Computed values

## intermetallic Cu₄Zn₅ (110) surface (I4/mmm), d_slab = 11.2 Å
SevenNet-l3i5 (machine-learned potential) results
surface formation energy: 1.08 J m⁻²

## copper bismuth oxide CuBi₃O₆ (P2/m), (110) surface, d_slab = 12.6 Å
optB86b-vdW results
VBM depth below vacuum: 5.38 eV

## intermetallic Ca₃Ag₂Zn (101) surface (P4/mmm), d_slab = 6.9 Å
HSE results
remark: doubtful
density of states within about 0.2 eV of the Fermi energy: 0.540 states/eV per atom

## V6FeIr (Pm-3)
DFT-LDA results
density of states within about 0.4 eV of the Fermi energy: 0.841 states/eV per atom

## Zr5P2S4 (R-3m), neutral S vacancy (6-fold site), 33-atom cell, from the pure elements
HSE06+D3(BJ) results
remark: doubtful: it includes the strain energy of another functional's geometry
E_form: 5.45 eV

## BrHOSr (010) surface (C2/m), d_slab = 6.4 Å
GGA-PBEsol results
electron affinity: 1.73 eV

## TiVMoPt (F-43m), (110) surface, 4.3 Å film
GGA-PBEsol results
density of states within about 0.2 eV of the Fermi energy: 1.086 states/eV per atom

## intermetallic ScZr₂Au₆ (100) surface (C2/m), d_slab = 4.3 Å
GGA-PBEsol results
surface formation energy: 1.84 J m⁻²

## Ga2AlAs2Sb (Pm), neutral Ga vacancy (site 4 of 4), 24-atom cell
WC results
theoretical E_gap (HOMO-LUMO): 0.000 eV

## intermetallic TiPdAu₂ (Pmmn)
EAM (force field) results
V/N: 16.9 Å³/atom

## iron cobalt silicide Fe₈Co₂Si (C2/m), (100) surface, d_slab = 20.6 Å
HISS results
theoretical bandgap: 0.00 eV

## SrCaNF (R3m), (11-20) surface, 5.4 Å film
HSE results
VBM depth below vacuum: 2.85 eV

## Pt₂S₃Se₃Ta (Cm)
HSE06+D3(BJ) results
theoretical bandgap: 0.00 eV

## CsCl-type InYb, neutral Xe interstitial defect (Xeᵢ), 32-atom supercell
GGA-PBEsol results
remark: doubtful: the average over energy may be far from the value at the Fermi level itself, and can even change the other way
density of states within about 0.4 eV of the Fermi energy: 4.470 states/eV per atom

## intermetallic Pt₃Ag₂ (101̄1) surface (R3̄m), d_slab = 9.6 Å
r²SCAN results
surface formation energy: 1.64 J m⁻²

## MgPtPdAu (Pmmm), Pb substituting for Mg, 1 in 8
SOGGA11 results
remark: doubtful: it includes the strain energy of another functional's geometry
substitution energy: 1.23 eV